When the In₂Al₂BAs₅ (010) surface (space group Cm) (6.0 Å slab) is calculated with DFT-PBEsol, the γ_surf is 0.68 J/m2.
Experiment gives SiO2 (phase not stated) a mean surface energy of 0.307 J/m² (silica). We ran r2SCAN+D4 on the (001) surface of α-cristobalite SiO2 (space group P43212) (8.8 Å film) (remark: doubtful: it includes the strain energy of another functional's geometry) and found that its γ_surf is 2.26 J/m2.
When the (100) surface of Au3In (space group Pmmn) (7.0 Å film) is calculated with PET-OMAD-S (machine-learned potential), the γ_surf is 0.80 J/m2.
When the orthorhombic IrSi (001) surface (12.5 Å slab) is calculated with DFT-PBEsol, the γ_surf is 2.50 J/m2.
When the alpha-PbF₂ (010) surface (space group Pnma) (7.8 Å slab) is calculated with rVV10 (remark: doubtful: it includes the strain energy of another functional's geometry), the γ_surf is 0.47 J/m2.
When the RuNiGe₂ (100) surface (space group P2₁) (14.1 Å slab) is calculated with PET-OMat-S (machine-learned potential), the γ_surf is 1.33 J/m2.
When the (110) surface of rock-salt MgSe (space group Fm-3m) (9.7 Å film) is calculated with DFT (LDA) (remark: doubtful: it includes the strain energy of another functional's geometry), the γ_surf is 0.92 J/m2.
We ran DFT-r2SCAN on the Pd₂SiGe (010) surface (space group Pmc2₁) (12.3 Å slab) and found that its γ_surf is 1.62 J/m2.
We ran rigid-ion Morse (force field) on the (001) surface of BaGeO3 (space group P212121) (6.4 Å film) and found that its γ_surf is 0.50 J/m2.
We ran DFT (LDA) on the rutile MoO₂ (001) surface (6.7 Å slab) and found that its γ_surf is 1.91 J/m2.
When the β-Ga₂O₃ (100) surface (space group C2/m) (17.9 Å slab) is calculated with PW91 (remark: doubtful: it includes the strain energy of another functional's geometry), the γ_surf is 0.45 J/m2.
When the MgZnO₂ (112̄0) surface (space group P3m1) (8.2 Å slab) is calculated with SevenNet-0+D3(BJ) (machine-learned potential), the γ_surf is 1.46 J/m2.
We ran optB88-vdW on the L11 NiCu (101̄0) surface (3.6 Å slab) (remark: doubtful: it includes the strain energy of another functional's geometry) and found that its γ_surf is 2.40 J/m2.
We ran DFT-PBEsol on the SnGeSSe (112̄0) surface (space group R3m) (4.0 Å slab) and found that its γ_surf is 0.22 J/m2.
We ran DFT-PBE on the MnP-type PtGe (100) surface (11.5 Å slab) (remark: doubtful: it includes the strain energy of another functional's geometry) and found that its γ_surf is 1.17 J/m2.
Experimentally, KCl (Fm-3m) has a surface energy of 0.11 J/m² (298 K). We ran DFT-r2SCAN on the B2 KCl (110) surface (15.9 Å slab) and found that its γ_surf is 0.24 J/m2.
We ran r2SCAN+SOC on the (100) surface of ThCu2Si2 (space group P4/nmm) (4.1 Å film) (remark: doubtful: it includes the strain energy of another functional's geometry) and found that its γ_surf is 1.48 J/m2.
When the (11-20) surface of TaSi2C2Sn (space group P3m1) (4.7 Å film) is calculated with DFT-PBE, the γ_surf is 1.60 J/m2.
When the Li₃Ga₂ (0001) surface (space group R3̄m) (4.6 Å slab) is calculated with WC (remark: doubtful: it includes the strain energy of another functional's geometry), the γ_surf is 0.75 J/m2.
When the Cs₂AuCuO₂ (010) surface (space group C2/m) (8.7 Å slab) is calculated with DFT-r2SCAN, the γ_surf is 0.26 J/m2.
When the (001) surface of LaMnSi2 (space group Cmcm) (4.0 Å film) is calculated with DFT-PBEsol, the γ_surf is 1.59 J/m2.
When the (110) surface of rock-salt ScS (space group Fm-3m) (5.5 Å film) is calculated with DFT (LDA) (remark: doubtful: it includes the strain energy of another functional's geometry), the γ_surf is 1.29 J/m2.
When the Ag₂CuAl₂ (001) surface (space group Immm) (20.4 Å slab) is calculated with revPBE+D3(BJ) (remark: doubtful: it includes the strain energy of another functional's geometry), the γ_surf is 2.07 J/m2.
We ran PET-OMAD-S (machine-learned potential) on the TiHfCN (112̄0) surface (space group R3m) (4.7 Å slab) and found that its γ_surf is 3.52 J/m2.
We ran DFT-PBE on the (11-20) surface of WC-type MoN (space group P-6m2) (7.1 Å film) (remark: doubtful: it includes the strain energy of another functional's geometry) and found that its γ_surf is 1.90 J/m2.
When the β-MgPd₃ (111) surface (space group Pm3̄m) (9.0 Å slab) is calculated with DFT-PBE (remark: doubtful: it includes the strain energy of another functional's geometry), the γ_surf is 1.15 J/m2.
We ran DFT-PBE on the (001) surface of Co2Cu (space group P2/m) (12.3 Å film) and found that its γ_surf is 1.61 J/m2.
We ran DFT-PBE on the FeAlF₅ (100) surface (space group Immm) (7.2 Å slab) (remark: doubtful: it includes the strain energy of another functional's geometry) and found that its γ_surf is 0.66 J/m2.
We ran DFT (LDA) on the Al₂SeS (100) surface (space group Pmn2₁) (11.2 Å slab) (remark: doubtful: it includes the strain energy of another functional's geometry) and found that its γ_surf is 0.71 J/m2.
When the Cd₂STe (112̄0) surface (space group P3m1) (4.3 Å slab) is calculated with DFT-PBEsol (remark: doubtful: it includes the strain energy of another functional's geometry), the γ_surf is 0.22 J/m2.
When the B3 ZnO (110) surface (8.0 Å slab) is calculated with Tersoff (force field), the γ_surf is 0.65 J/m2.
When the ferroelectric LiNbO₃ (112̄0) surface (10.1 Å slab) is calculated with DFT-PBE (remark: doubtful: it includes the strain energy of another functional's geometry), the γ_surf is 0.89 J/m2.